DFT results

[r²SCAN] C2NY6 [C2/m, No. 12]: volume per atom = 22.3 Å^3/atom